Compound	System	Theory	Remark	Excess stress per surface in the direction of the 5.27 Å cell edge (positive values tensile) [N/m]	Excess stress per surface transverse to the 5.27 Å cell edge (positive values tensile) [N/m]	Excess shear stress per face along the 5.27 Å cell edge (absolute value) [N/m]
freestanding ZrO₂ membrane with (011) faces and 12 cation layers, derived from the polar oIII polymorph (Pca2_1)	without surface passivation, polar axis along [001], surfaces designated by the film's polarization as cut	r²SCAN+rVV10	not checked against measurements; the film left that phase as it relaxed, and what it became depends on the search	-5.15	10.75	0.02